Relaxed structures from a DFT study of Fe on Mo's site beside a vacancy of Se in free-standing monolayer 2H-MoSe2

They can include metastable forms and reference structures, such as a clean host or a free molecule. Learned potentials proposed many of the starting structures, and made any amorphous part.

A slab (FeMo35Se71, charge +2), relaxed in HSE06:
107
Lattice="19.6876 0 0 -9.8438 17.05 0 0 0 19" pbc="T T F"
Se 3.274 1.936 7.828
Se 16.414 1.935 7.828
Se -1.666 4.719 7.844
Se 1.666 4.718 7.844
Se 9.844 13.234 7.837
Se -6.564 13.253 7.847
Se 6.565 13.253 7.847
Se -8.249 16.101 7.808
Se 8.25 16.101 7.81
Se 6.559 1.907 7.874
Se 9.844 1.901 7.88
Se 13.129 1.907 7.875
Se 4.925 4.736 7.889
Se 8.205 4.739 7.885
Se 11.483 4.739 7.885
Se 14.763 4.736 7.889
Se -3.29 7.572 7.878
Se 0 7.551 7.885
Se 3.29 7.572 7.878
Se 6.566 7.574 7.882
Se 9.844 7.574 7.884
Se 13.122 7.574 7.883
Se -4.927 10.415 7.877
Se -1.643 10.409 7.875
Se 1.643 10.409 7.875
Se 4.928 10.415 7.877
Se 8.204 10.408 7.87
Se 11.484 10.408 7.87
Se -3.284 13.26 7.864
Se 0 13.259 7.873
Se 3.284 13.26 7.864
Se -4.947 16.117 7.864
Se -1.646 16.11 7.871
Se 1.646 16.11 7.871
Se 4.946 16.117 7.864
Se 0 1.787 8.018
Fe 9.846 16.898 9.321
Mo 3.204 0.027 9.482
Mo 6.546 0.013 9.517
Mo 9.844 0.002 9.525
Mo 13.142 0.013 9.517
Mo 16.482 0.027 9.483
Mo 4.908 2.831 9.537
Mo 8.199 2.844 9.534
Mo 11.489 2.843 9.534
Mo 14.779 2.831 9.537
Mo 1.673 2.852 9.487
Mo 18.015 2.853 9.487
Mo 0 5.615 9.511
Mo -3.274 5.678 9.536
Mo 3.274 5.678 9.536
Mo 6.565 5.683 9.539
Mo 9.844 5.682 9.539
Mo 13.123 5.683 9.54
Mo -1.646 8.509 9.528
Mo 1.647 8.509 9.528
Mo 4.926 8.521 9.533
Mo 8.204 8.525 9.534
Mo 11.484 8.525 9.534
Mo 14.761 8.521 9.533
Mo -3.285 11.368 9.522
Mo 0 11.359 9.523
Mo 3.286 11.368 9.522
Mo 6.576 11.375 9.52
Mo 9.844 11.365 9.516
Mo 13.112 11.375 9.52
Mo -4.941 14.21 9.504
Mo -1.649 14.212 9.518
Mo 1.649 14.212 9.518
Mo 4.941 14.211 9.504
Mo 8.221 14.227 9.478
Mo 11.468 14.227 9.477
Se -8.345 16.207 11.042
Se 8.346 16.209 11.04
Se 9.844 13.279 11.149
Se -4.975 16.12 11.137
Se 4.974 16.119 11.137
Se 3.229 1.89 11.165
Se 6.558 1.887 11.182
Se 9.844 1.891 11.182
Se 13.13 1.887 11.182
Se 16.459 1.89 11.164
Se -1.629 4.692 11.167
Se 1.629 4.692 11.166
Se 4.923 4.735 11.183
Se 8.204 4.734 11.192
Se 11.484 4.734 11.192
Se 14.765 4.734 11.184
Se 0 7.539 11.164
Se -3.283 7.578 11.186
Se 3.283 7.578 11.186
Se 6.565 7.581 11.19
Se 9.844 7.58 11.189
Se 13.122 7.581 11.19
Se -4.93 10.43 11.175
Se -1.642 10.415 11.174
Se 1.643 10.415 11.174
Se 4.931 10.43 11.175
Se 8.207 10.428 11.178
Se 11.481 10.428 11.179
Se -6.589 13.289 11.156
Se -3.297 13.271 11.166
Se 0 13.264 11.167
Se 3.297 13.271 11.166
Se 6.589 13.289 11.156
Se -1.653 16.105 11.169
Se 1.653 16.105 11.169

A slab (FeMo35Se71, charge +2, net moment 2 μB), relaxed in HSE06:
107
Lattice="19.6876 0 0 -9.8438 17.05 0 0 0 19" pbc="T T F"
Se 3.31 1.932 7.837
Se 16.387 1.899 7.823
Se -1.665 4.788 7.811
Se 1.679 4.772 7.825
Se 8.14 16.014 7.79
Se -8.181 16.057 7.807
Se -4.903 16.1 7.846
Se 6.577 1.912 7.877
Se 9.846 1.904 7.888
Se 13.116 1.905 7.869
Se 8.211 4.744 7.899
Se 11.486 4.742 7.895
Se 14.761 4.746 7.887
Se 4.939 4.754 7.893
Se -3.291 7.591 7.888
Se 0.003 7.583 7.892
Se 3.293 7.586 7.893
Se 6.57 7.577 7.899
Se 9.847 7.572 7.902
Se 13.124 7.577 7.894
Se -4.922 10.413 7.892
Se -1.643 10.421 7.888
Se 1.639 10.419 7.89
Se 4.918 10.406 7.896
Se 8.2 10.397 7.889
Se 11.487 10.4 7.888
Se -6.542 13.231 7.852
Se 6.527 13.212 7.856
Se 9.845 13.219 7.86
Se -3.279 13.259 7.882
Se -0.004 13.261 7.886
Se 3.267 13.25 7.881
Se -1.639 16.11 7.881
Se 1.632 16.106 7.88
Se 4.894 16.086 7.853
Se -0.001 1.805 8.098
Mo -1.679 2.956 9.439
Fe 9.792 16.727 9.357
Mo 3.296 0.024 9.467
Mo 6.552 0.012 9.523
Mo 9.842 0.008 9.536
Mo 13.13 0.009 9.52
Mo 8.207 2.845 9.544
Mo 11.491 2.842 9.54
Mo 14.768 2.837 9.516
Mo 1.682 2.945 9.462
Mo 4.931 2.852 9.53
Mo 0.005 5.644 9.514
Mo -3.264 5.688 9.536
Mo 3.278 5.688 9.546
Mo 13.129 5.687 9.547
Mo -1.648 8.526 9.539
Mo 1.648 8.524 9.542
Mo 14.761 8.523 9.548
Mo -3.284 11.369 9.54
Mo -0.003 11.367 9.541
Mo 3.278 11.365 9.543
Mo 6.564 11.355 9.541
Mo 9.842 11.351 9.533
Mo 13.122 11.369 9.537
Mo -8.177 14.182 9.492
Mo -4.937 14.216 9.518
Mo -1.646 14.216 9.534
Mo 1.639 14.212 9.535
Mo 4.92 14.2 9.521
Mo 8.166 14.174 9.492
Mo 6.559 17.042 9.472
Mo 6.57 5.69 9.553
Mo 9.849 5.682 9.554
Mo 4.928 8.519 9.553
Mo 8.206 8.521 9.553
Mo 11.489 8.52 9.551
Se 3.229 1.913 11.139
Se 16.48 1.909 11.131
Se 8.228 16.137 11.083
Se -8.274 16.171 11.064
Se 6.561 1.896 11.188
Se 9.85 1.895 11.194
Se 13.141 1.894 11.182
Se -1.616 4.722 11.191
Se 1.625 4.727 11.192
Se 4.926 4.737 11.193
Se 8.21 4.734 11.205
Se 11.493 4.732 11.201
Se 14.777 4.725 11.179
Se -3.28 7.576 11.195
Se 0 7.555 11.172
Se 3.281 7.58 11.201
Se 6.568 7.578 11.21
Se 9.849 7.575 11.206
Se 13.128 7.575 11.206
Se -4.925 10.425 11.193
Se -1.644 10.42 11.193
Se 1.636 10.419 11.195
Se 4.92 10.419 11.198
Se 8.206 10.417 11.2
Se 11.484 10.42 11.195
Se -6.566 13.273 11.181
Se -3.293 13.274 11.18
Se -0.005 13.268 11.187
Se 3.28 13.267 11.186
Se 6.555 13.258 11.184
Se 9.845 13.269 11.15
Se -4.951 16.12 11.159
Se -1.651 16.113 11.182
Se 1.647 16.111 11.181
Se 4.936 16.11 11.155

A slab (FeMo35Se71, charge +1, net moment 1 μB), relaxed in HSE06:
107
Lattice="19.6876 0 0 -9.8438 17.05 0 0 0 19" pbc="T T F"
Se 3.304 1.927 7.827
Se 16.389 1.928 7.834
Se -1.668 4.754 7.821
Se 1.666 4.759 7.816
Se 6.53 13.229 7.849
Se -8.158 16.051 7.792
Se -4.898 16.1 7.848
Se 4.894 16.099 7.847
Se 8.155 16.051 7.794
Se 6.574 1.91 7.879
Se 9.844 1.906 7.896
Se 13.116 1.911 7.881
Se 8.206 4.746 7.902
Se 11.482 4.746 7.904
Se 14.755 4.75 7.893
Se 4.933 4.751 7.889
Se -3.289 7.58 7.891
Se -0.001 7.58 7.882
Se 3.289 7.583 7.887
Se 6.566 7.58 7.898
Se 9.844 7.578 7.906
Se 13.122 7.58 7.901
Se -4.918 10.41 7.894
Se -1.64 10.418 7.887
Se 1.64 10.419 7.886
Se 4.918 10.41 7.892
Se 8.199 10.408 7.889
Se 11.489 10.407 7.89
Se -6.53 13.229 7.85
Se 9.844 13.236 7.855
Se -3.271 13.257 7.882
Se 0 13.262 7.886
Se 3.27 13.257 7.881
Se -1.634 16.109 7.883
Se 1.633 16.11 7.883
Se 0.003 1.791 8.013
Fe 9.845 16.757 9.33
Mo -1.636 2.91 9.444
Mo 1.647 2.91 9.437
Mo 3.299 0.031 9.464
Mo 6.559 0.009 9.523
Mo 9.844 0.007 9.54
Mo 13.129 0.009 9.524
Mo 16.386 0.024 9.464
Mo 4.92 2.849 9.523
Mo 8.2 2.847 9.547
Mo 11.487 2.847 9.548
Mo 14.769 2.85 9.527
Mo 0.001 5.642 9.5
Mo -3.268 5.678 9.538
Mo 3.266 5.681 9.533
Mo -1.644 8.521 9.536
Mo 1.645 8.521 9.534
Mo 4.922 8.521 9.548
Mo -6.561 11.368 9.537
Mo -3.279 11.366 9.54
Mo 0 11.365 9.538
Mo 3.279 11.367 9.538
Mo 6.56 11.368 9.536
Mo 9.844 11.364 9.529
Mo -8.167 14.187 9.481
Mo -4.926 14.211 9.516
Mo -1.64 14.214 9.534
Mo 1.64 14.214 9.534
Mo 4.925 14.212 9.515
Mo 8.166 14.187 9.481
Mo 6.562 5.692 9.551
Mo 9.844 5.687 9.558
Mo 13.126 5.69 9.554
Mo 8.201 8.528 9.552
Mo 11.486 8.527 9.553
Mo 14.765 8.521 9.55
Se -8.274 16.184 11.049
Se 8.269 16.182 11.05
Se 3.206 1.914 11.132
Se 16.483 1.908 11.13
Se 9.844 13.291 11.139
Se 6.547 1.895 11.185
Se 9.843 1.897 11.197
Se 13.139 1.895 11.187
Se -1.603 4.701 11.173
Se 1.608 4.698 11.171
Se 4.911 4.733 11.184
Se 8.199 4.737 11.204
Se 11.487 4.737 11.206
Se 14.776 4.733 11.19
Se 0.001 7.545 11.164
Se -3.273 7.57 11.193
Se 3.273 7.569 11.191
Se 6.56 7.582 11.206
Se 9.843 7.583 11.206
Se 13.127 7.582 11.208
Se -4.92 10.424 11.193
Se -1.638 10.416 11.189
Se 1.639 10.415 11.188
Se 4.92 10.424 11.192
Se 8.204 10.432 11.192
Se 11.482 10.432 11.193
Se -6.563 13.279 11.177
Se -3.287 13.272 11.18
Se 0 13.265 11.186
Se 3.287 13.271 11.179
Se 6.562 13.278 11.177
Se -4.949 16.121 11.154
Se -1.65 16.111 11.183
Se 1.648 16.11 11.183
Se 4.946 16.119 11.155

A slab (FeMo35Se71, net moment 2 μB), relaxed in HSE06:
107
Lattice="19.6876 0 0 -9.8438 17.05 0 0 0 19" pbc="T T F"
Se 3.322 1.916 7.813
Se 16.367 1.916 7.811
Se -1.66 4.757 7.831
Se 1.66 4.755 7.832
Se -6.521 13.23 7.848
Se 6.522 13.23 7.848
Se -8.147 16.053 7.798
Se -4.886 16.092 7.842
Se 4.886 16.092 7.841
Se 8.148 16.053 7.798
Se 6.578 1.907 7.874
Se 9.844 1.904 7.888
Se 13.11 1.907 7.873
Se 8.206 4.748 7.896
Se 11.481 4.749 7.895
Se 4.932 4.754 7.886
Se 14.756 4.755 7.884
Se -3.285 7.584 7.891
Se 0 7.577 7.89
Se 3.285 7.583 7.892
Se 6.564 7.586 7.899
Se 9.844 7.586 7.903
Se 13.123 7.587 7.898
Se -4.915 10.412 7.896
Se -1.637 10.415 7.892
Se 1.638 10.415 7.892
Se 4.915 10.411 7.896
Se 8.199 10.419 7.891
Se 11.488 10.419 7.891
Se -3.265 13.251 7.883
Se 0 13.255 7.887
Se 3.265 13.251 7.882
Se 9.844 13.258 7.867
Se -1.629 16.103 7.878
Se 1.629 16.103 7.877
Se 0.001 1.772 8.018
Fe 9.845 16.729 9.331
Mo 1.673 2.877 9.432
Mo 18.015 2.879 9.428
Mo 3.329 0.035 9.462
Mo 6.569 0.002 9.518
Mo 9.844 0.004 9.533
Mo 13.119 0.002 9.516
Mo 16.358 0.035 9.46
Mo 4.926 2.85 9.515
Mo 8.204 2.848 9.538
Mo 11.484 2.848 9.537
Mo 14.762 2.85 9.513
Mo -3.271 5.683 9.532
Mo 0 5.655 9.516
Mo 3.271 5.683 9.534
Mo 6.565 5.693 9.546
Mo 13.123 5.693 9.545
Mo -4.92 8.523 9.549
Mo -1.642 8.521 9.541
Mo 1.642 8.52 9.542
Mo 4.92 8.522 9.55
Mo -6.557 11.372 9.538
Mo -3.275 11.364 9.542
Mo 0 11.363 9.543
Mo 3.275 11.364 9.542
Mo 6.557 11.372 9.538
Mo 9.844 11.374 9.53
Mo -8.141 14.195 9.483
Mo -4.916 14.206 9.516
Mo -1.636 14.211 9.534
Mo 1.637 14.211 9.534
Mo 4.917 14.206 9.516
Mo 8.141 14.195 9.483
Mo 9.844 5.69 9.55
Mo 8.201 8.534 9.55
Mo 11.487 8.534 9.55
Se -8.262 16.192 11.039
Se 8.261 16.192 11.038
Se 3.233 1.909 11.135
Se 16.455 1.911 11.133
Se 9.844 13.311 11.131
Se 6.553 1.894 11.174
Se 9.844 1.897 11.187
Se 13.136 1.895 11.172
Se -1.617 4.685 11.163
Se 1.617 4.685 11.164
Se 4.915 4.732 11.179
Se 8.201 4.738 11.196
Se 11.487 4.738 11.195
Se 14.773 4.732 11.177
Se 0 7.549 11.176
Se -3.275 7.566 11.193
Se 3.274 7.566 11.194
Se 6.562 7.583 11.202
Se 9.844 7.586 11.2
Se 13.126 7.583 11.201
Se -4.919 10.423 11.193
Se -1.638 10.414 11.194
Se 1.638 10.414 11.194
Se 4.919 10.424 11.193
Se 8.206 10.439 11.191
Se 11.482 10.439 11.191
Se -6.552 13.28 11.182
Se -3.281 13.27 11.181
Se 0 13.264 11.187
Se 3.282 13.27 11.18
Se 6.552 13.28 11.182
Se -4.935 16.118 11.153
Se -1.644 16.109 11.18
Se 1.645 16.11 11.179
Se 4.935 16.118 11.152

A slab (FeMo35Se71, charge -1, net moment 3 μB), relaxed in HSE06:
107
Lattice="19.6876 0 0 -9.8438 17.05 0 0 0 19" pbc="T T F"
Se 0 1.863 7.818
Se 3.287 1.904 7.802
Se 16.401 1.904 7.802
Se -1.659 4.768 7.795
Se 1.659 4.768 7.795
Se -8.234 16.061 7.825
Se -4.92 16.087 7.841
Se 4.919 16.087 7.841
Se 8.233 16.061 7.825
Se 6.561 1.898 7.872
Se 9.844 1.896 7.889
Se 13.126 1.897 7.872
Se 4.925 4.743 7.872
Se 8.203 4.735 7.899
Se 11.485 4.735 7.899
Se 14.762 4.743 7.872
Se -3.286 7.586 7.879
Se 0 7.603 7.858
Se 3.286 7.586 7.879
Se 6.562 7.574 7.9
Se 9.844 7.569 7.909
Se 13.126 7.574 7.9
Se -4.922 10.413 7.895
Se -1.642 10.427 7.883
Se 1.642 10.427 7.883
Se 4.922 10.413 7.895
Se 8.199 10.4 7.903
Se 11.489 10.4 7.903
Se -6.558 13.239 7.862
Se 6.558 13.239 7.862
Se 9.844 13.21 7.871
Se -3.281 13.256 7.883
Se 0 13.262 7.883
Se 3.281 13.256 7.883
Se -1.64 16.102 7.878
Se 1.64 16.102 7.878
Mo -1.588 2.876 9.376
Mo 1.588 2.876 9.376
Fe 9.843 17.022 9.37
Mo 3.282 0.022 9.451
Mo 9.844 -0.001 9.531
Mo 16.406 0.021 9.451
Mo 4.898 2.844 9.5
Mo 8.195 2.834 9.537
Mo 11.493 2.834 9.537
Mo 14.79 2.844 9.5
Mo -3.265 5.677 9.511
Mo 0 5.677 9.47
Mo 3.265 5.677 9.511
Mo 6.553 5.677 9.542
Mo 13.134 5.677 9.542
Mo -4.916 8.519 9.545
Mo -1.639 8.527 9.524
Mo 1.639 8.527 9.524
Mo 4.915 8.519 9.545
Mo 9.844 11.346 9.547
Mo -6.556 11.366 9.544
Mo -3.281 11.366 9.538
Mo 0 11.37 9.534
Mo 3.28 11.366 9.538
Mo 6.556 11.365 9.544
Mo -4.935 14.21 9.517
Mo -1.642 14.211 9.53
Mo 1.642 14.211 9.53
Mo 4.934 14.21 9.517
Mo 8.208 14.154 9.504
Mo 11.479 14.154 9.503
Mo -3.297 17.046 9.513
Mo 3.297 17.046 9.513
Mo 9.844 5.673 9.553
Mo 8.198 8.512 9.556
Mo 11.489 8.513 9.556
Se -8.309 16.2 11.027
Se 8.308 16.199 11.028
Se 3.163 1.908 11.096
Se 16.525 1.908 11.096
Se -1.583 4.67 11.123
Se 1.582 4.67 11.123
Se -4.97 16.122 11.145
Se 4.97 16.122 11.145
Se 6.523 1.888 11.165
Se 9.844 1.888 11.184
Se 13.164 1.888 11.165
Se 4.89 4.718 11.168
Se 8.191 4.722 11.193
Se 11.496 4.722 11.193
Se 14.797 4.718 11.168
Se 0 7.549 11.152
Se -3.261 7.555 11.178
Se 3.261 7.555 11.178
Se 6.549 7.565 11.199
Se 9.844 7.566 11.205
Se 13.138 7.565 11.199
Se -4.916 10.418 11.193
Se -1.638 10.415 11.182
Se 1.637 10.415 11.182
Se 4.915 10.418 11.193
Se 8.195 10.414 11.198
Se 11.492 10.414 11.198
Se -6.571 13.279 11.184
Se -3.292 13.272 11.176
Se 0 13.266 11.181
Se 3.292 13.272 11.176
Se 6.571 13.278 11.184
Se 9.844 13.258 11.176
Se -1.656 16.109 11.173
Se 1.656 16.109 11.173

A slab (FeMo35Se71, charge +2, net moment 2 μB), relaxed in rev-vdW-DF2:
107
Lattice="19.8217 0 0 -9.9108 17.1661 0 0 0 19" pbc="T T F"
Se 3.296 1.931 7.788
Se 6.603 1.916 7.838
Se 13.219 1.916 7.838
Se 16.525 1.931 7.787
Se -1.66 4.744 7.788
Se 1.66 4.743 7.789
Se 4.956 4.769 7.849
Se 14.865 4.769 7.849
Se -3.311 7.616 7.847
Se 0 7.618 7.841
Se 3.31 7.616 7.847
Se -1.653 10.483 7.847
Se 1.653 10.483 7.847
Se -6.608 13.346 7.826
Se -3.308 13.347 7.84
Se 3.308 13.347 7.84
Se 6.608 13.346 7.826
Se 9.911 13.332 7.81
Se 0 13.352 7.845
Se -8.304 16.215 7.785
Se -4.961 16.217 7.814
Se -1.653 16.216 7.845
Se 1.653 16.216 7.845
Se 4.962 16.217 7.815
Se 8.305 16.215 7.786
Se 0 1.788 7.856
Se 9.911 1.916 7.854
Se 8.261 4.769 7.862
Se 11.561 4.769 7.862
Se 6.608 7.625 7.859
Se 9.911 7.628 7.864
Se 13.214 7.625 7.86
Se -4.96 10.486 7.853
Se 4.96 10.486 7.853
Se 8.261 10.48 7.851
Se 11.561 10.48 7.852
Fe 9.911 17.077 9.318
Mo -1.605 2.851 9.431
Mo 1.605 2.851 9.432
Mo 3.262 0.025 9.453
Mo 6.589 0.009 9.506
Mo 9.911 0.006 9.521
Mo 13.233 0.009 9.506
Mo 16.56 0.025 9.453
Mo 4.937 2.855 9.51
Mo 8.248 2.857 9.529
Mo 11.574 2.857 9.53
Mo 14.884 2.855 9.51
Mo -3.279 5.695 9.513
Mo 0 5.665 9.48
Mo 3.279 5.694 9.513
Mo 6.603 5.718 9.534
Mo 9.911 5.722 9.54
Mo 13.218 5.718 9.534
Mo -4.953 8.577 9.53
Mo -1.657 8.566 9.516
Mo 1.657 8.566 9.516
Mo 4.953 8.576 9.53
Mo 8.257 8.581 9.536
Mo 11.565 8.581 9.536
Mo -3.306 11.443 9.521
Mo 0 11.442 9.519
Mo 3.306 11.443 9.521
Mo 6.618 11.451 9.522
Mo 9.911 11.453 9.518
Mo 13.203 11.451 9.522
Mo -4.97 14.317 9.501
Mo -1.66 14.305 9.516
Mo 1.66 14.305 9.516
Mo 4.97 14.317 9.501
Mo 8.277 14.327 9.475
Mo 11.545 14.326 9.475
Se -8.395 16.35 11.037
Se 8.396 16.35 11.036
Se 3.209 1.912 11.146
Se 16.613 1.912 11.145
Se 6.58 1.901 11.195
Se 9.911 1.906 11.202
Se 13.242 1.901 11.195
Se -1.599 4.686 11.167
Se 1.598 4.686 11.167
Se 4.935 4.755 11.193
Se 8.254 4.761 11.21
Se 11.568 4.761 11.21
Se 14.887 4.755 11.193
Se -3.293 7.602 11.195
Se 0 7.584 11.168
Se 3.293 7.602 11.195
Se 6.6 7.626 11.211
Se 9.911 7.632 11.215
Se 13.221 7.626 11.211
Se -4.96 10.497 11.198
Se -1.651 10.479 11.191
Se 1.651 10.479 11.191
Se 4.96 10.497 11.197
Se 8.263 10.501 11.203
Se 11.558 10.501 11.203
Se -6.633 13.389 11.175
Se -3.321 13.361 11.187
Se 0 13.355 11.19
Se 3.321 13.361 11.186
Se 6.633 13.389 11.175
Se 9.911 13.386 11.172
Se -5.007 16.236 11.158
Se -1.667 16.216 11.185
Se 1.667 16.216 11.186
Se 5.008 16.236 11.157

A slab (FeMo80Se161, charge +2, net moment 2 μB), relaxed in r2SCAN+rVV10:
242
Lattice="29.733 0 0 -14.8665 25.7495 0 0 0 19" pbc="T T F"
Se 3.317 1.944 7.801
Se 26.416 1.944 7.801
Se -1.68 4.794 7.802
Se 1.68 4.793 7.802
Se -11.544 21.9 7.829
Se 11.544 21.9 7.83
Se 14.867 21.889 7.826
Se -13.208 24.742 7.774
Se 13.208 24.742 7.774
Se -9.908 24.798 7.83
Se 9.907 24.798 7.83
Se 6.617 1.925 7.857
Se 9.916 1.917 7.886
Se 13.216 1.914 7.897
Se 16.517 1.914 7.897
Se 19.817 1.917 7.887
Se 23.116 1.925 7.858
Se 4.97 4.783 7.876
Se 8.268 4.779 7.889
Se 11.568 4.775 7.9
Se 14.867 4.773 7.904
Se 18.165 4.775 7.9
Se 21.465 4.779 7.89
Se 24.763 4.783 7.876
Se -3.318 7.638 7.877
Se 0 7.629 7.873
Se 3.318 7.638 7.877
Se 6.618 7.637 7.891
Se 9.917 7.633 7.903
Se 13.217 7.631 7.908
Se 16.516 7.631 7.908
Se 19.816 7.633 7.903
Se 23.115 7.637 7.891
Se -4.962 10.492 7.896
Se -1.655 10.492 7.884
Se 1.655 10.492 7.884
Se 4.962 10.492 7.896
Se 8.265 10.491 7.902
Se 11.566 10.487 7.908
Se 14.867 10.486 7.91
Se 18.167 10.487 7.908
Se 21.468 10.491 7.903
Se -6.611 13.349 7.9
Se 6.611 13.349 7.9
Se 9.913 13.344 7.902
Se 13.215 13.34 7.903
Se 16.518 13.34 7.903
Se 19.82 13.344 7.902
Se -3.306 13.351 7.896
Se 0 13.351 7.894
Se 3.306 13.351 7.896
Se -8.26 16.204 7.893
Se -4.958 16.21 7.896
Se -1.653 16.213 7.896
Se 1.653 16.213 7.896
Se 4.958 16.21 7.896
Se 8.26 16.204 7.894
Se 11.562 16.195 7.891
Se 14.866 16.192 7.89
Se 18.171 16.195 7.891
Se 13.212 19.043 7.865
Se 16.521 19.043 7.865
Se -9.91 19.057 7.876
Se -6.609 19.07 7.885
Se -3.305 19.075 7.892
Se 0 19.076 7.895
Se 3.305 19.075 7.892
Se 6.608 19.07 7.885
Se 9.91 19.057 7.876
Se -8.256 21.931 7.863
Se -4.956 21.938 7.882
Se -1.652 21.939 7.892
Se 1.652 21.939 7.892
Se 4.956 21.938 7.883
Se 8.256 21.931 7.863
Se -6.607 24.805 7.869
Se -3.303 24.803 7.888
Se 0 24.802 7.894
Se 3.303 24.802 7.888
Se 6.607 24.804 7.87
Se 0 1.793 8.067
Fe 14.867 25.473 9.317
Mo 3.275 0.026 9.446
Mo 26.458 0.026 9.446
Mo -1.682 2.94 9.443
Mo 1.682 2.94 9.443
Mo 6.587 0.016 9.508
Mo 9.901 0.007 9.539
Mo 19.831 0.007 9.539
Mo 23.146 0.016 9.509
Mo 4.949 2.859 9.512
Mo 8.252 2.865 9.539
Mo 21.481 2.865 9.539
Mo 24.784 2.859 9.512
Mo -3.291 5.718 9.528
Mo 0 5.668 9.493
Mo 3.291 5.718 9.528
Mo 6.609 5.728 9.545
Mo 23.124 5.728 9.545
Mo -1.658 8.573 9.532
Mo 1.658 8.573 9.532
Mo 4.96 8.578 9.548
Mo 24.773 8.578 9.548
Mo 0 11.435 9.545
Mo -6.613 17.168 9.549
Mo 6.613 17.168 9.549
Mo 9.916 17.162 9.546
Mo 13.215 17.157 9.542
Mo 16.518 17.157 9.542
Mo 19.817 17.162 9.546
Mo -8.269 20.032 9.532
Mo -4.963 20.033 9.543
Mo -1.655 20.032 9.55
Mo 1.655 20.032 9.55
Mo 4.963 20.033 9.544
Mo 8.269 20.032 9.532
Mo 11.572 20.024 9.52
Mo 14.866 20.012 9.511
Mo 18.161 20.024 9.52
Mo -13.201 22.872 9.465
Mo -9.93 22.892 9.499
Mo -6.621 22.898 9.527
Mo -3.311 22.895 9.544
Mo 0 22.894 9.55
Mo 3.31 22.895 9.545
Mo 6.621 22.898 9.528
Mo 9.93 22.892 9.499
Mo 13.201 22.872 9.465
Mo 13.212 0.005 9.551
Mo 16.521 0.005 9.551
Mo 11.56 2.865 9.553
Mo 14.867 2.864 9.558
Mo 18.173 2.865 9.554
Mo 9.912 5.723 9.557
Mo 13.215 5.723 9.564
Mo 16.518 5.723 9.564
Mo 19.821 5.723 9.557
Mo 8.261 8.583 9.559
Mo 11.564 8.582 9.566
Mo 14.867 8.581 9.569
Mo 18.169 8.582 9.566
Mo 21.472 8.583 9.559
Mo -3.304 11.439 9.55
Mo 3.304 11.439 9.55
Mo 6.61 11.442 9.558
Mo 9.913 11.441 9.564
Mo 13.215 11.44 9.567
Mo 16.518 11.44 9.567
Mo 19.82 11.441 9.564
Mo 23.123 11.442 9.558
Mo -4.958 14.303 9.555
Mo -1.653 14.302 9.552
Mo 1.653 14.302 9.553
Mo 4.958 14.303 9.555
Mo 8.262 14.303 9.557
Mo 11.565 14.3 9.558
Mo 14.867 14.298 9.558
Mo 18.168 14.3 9.558
Mo 21.471 14.303 9.557
Mo -3.307 17.168 9.552
Mo 0 17.167 9.553
Mo 3.307 17.168 9.552
Se -13.303 24.865 11.035
Se 13.303 24.865 11.035
Se 3.225 1.923 11.131
Se 26.508 1.923 11.131
Se 14.867 21.945 11.134
Se -9.962 24.817 11.137
Se 9.962 24.817 11.137
Se 6.588 1.907 11.182
Se 9.9 1.908 11.202
Se 13.211 1.908 11.212
Se 16.522 1.908 11.212
Se 19.833 1.908 11.202
Se 23.145 1.907 11.182
Se -1.625 4.739 11.177
Se 1.625 4.739 11.177
Se 4.949 4.76 11.18
Se 8.254 4.765 11.206
Se 11.56 4.767 11.217
Se 14.867 4.766 11.221
Se 18.173 4.767 11.218
Se 21.479 4.765 11.206
Se 24.784 4.76 11.18
Se -3.3 7.619 11.194
Se 0 7.59 11.164
Se 3.3 7.619 11.194
Se 6.606 7.627 11.212
Se 9.91 7.627 11.22
Se 13.214 7.627 11.225
Se 16.519 7.627 11.225
Se 19.823 7.627 11.22
Se 23.127 7.627 11.212
Se -4.954 10.485 11.209
Se -1.649 10.475 11.2
Se 1.649 10.475 11.2
Se 4.954 10.485 11.209
Se 8.259 10.489 11.219
Se 11.563 10.489 11.225
Se 14.867 10.488 11.226
Se 18.17 10.489 11.225
Se 21.474 10.489 11.22
Se -3.303 13.347 11.21
Se 0 13.344 11.206
Se 3.303 13.347 11.21
Se 13.215 13.35 11.22
Se 16.518 13.35 11.22
Se -6.608 13.351 11.215
Se 6.608 13.351 11.215
Se 9.912 13.351 11.219
Se 19.821 13.351 11.219
Se -8.263 16.216 11.209
Se -4.96 16.216 11.209
Se -1.653 16.213 11.209
Se 1.653 16.213 11.209
Se 4.96 16.216 11.209
Se 8.263 16.216 11.209
Se 11.565 16.213 11.208
Se 14.867 16.211 11.207
Se 18.168 16.213 11.208
Se -9.922 19.081 11.189
Se -6.619 19.083 11.199
Se -3.311 19.08 11.205
Se 0 19.078 11.207
Se 3.311 19.08 11.205
Se 6.619 19.083 11.199
Se 9.922 19.081 11.19
Se 13.22 19.075 11.185
Se 16.514 19.075 11.185
Se -11.577 21.948 11.161
Se -4.972 21.945 11.194
Se -1.657 21.941 11.205
Se 1.657 21.941 11.205
Se 4.971 21.945 11.195
Se 11.578 21.948 11.161
Se -8.282 21.951 11.176
Se 8.282 21.951 11.176
Se -6.636 24.807 11.18
Se -3.315 24.801 11.202
Se 0 24.8 11.208
Se 3.315 24.801 11.202
Se 6.636 24.807 11.181
